First-principles data

[PET-OMat-S (machine-learned potential)] TiZrCN (P4mm), H substituting for C (next to 5 Ti and 1 Zr), 1 in 8: substitutional energy = 0.5 eV
[HSE06] rutile IrO2, iridium-site calcium (Ca_Ir), 1 in 8: substitutional energy = -2.3 eV
[PBEsol] Nb3In (P4/mmm), indium-site tin (Sn_In), 1 in 8: substitutional energy = -0.4 eV
[r2SCAN+SOC] Sc3Se2 (Pnma), scandium-site tungsten (W_Sc) (site 2 of 3), 1 in 24 (remark: doubtful: it includes the strain energy of another functional's geometry): substitutional energy = 3.5 eV